a-SiO₂ with a surface OH coverage of 4.1 per nm², RuO4 adsorbed on a full inhibitor layer of butylphosphonic acid (bound by BuPO3H2 + OH* → PC4H10O3* + H2O; 3.4 per nm²), in-plane cell area 1.45 nm², pressure of the gas 10 Pa | transition-state theory on rev-vdW-DF2//r2SCAN+rVV10 (remark: not checked against measurements; one patch of a glass that a learned potential made; the slab has a lower form; with estimated vibrations) | log10 of the equilibrium fractional coverage by the intact molecule, ignoring reactions (250 °C) -8.1